compound	case	functional	remark	electric quadrupole coupling constant C_Q of the ²H nucleus [MHz]	EFG asymmetry parameter η
amorphous InGaZnO4 of low density (5.24 g/cm³)	H atom (of a hydroxyl; nearest O at 0.993 and 1.75 Å; its O has Ga at 1.88 Å (which has 4 O), In at 2.15 Å (5 O)) at an O vacancy holding two H (charge +2; as one H on metal and a hydroxyl; the missing O was bonded to 2 In and 2 Zn; nearest metals Zn at 1.9 Å, Zn at 2.0 Å, In at 2.3 Å, In at 2.7 Å and Ga at 3.5 Å)	HSE06 on r2SCAN geometries	such values missed their lab check, which had only other elements; a learned potential made the glass	0.211	0.13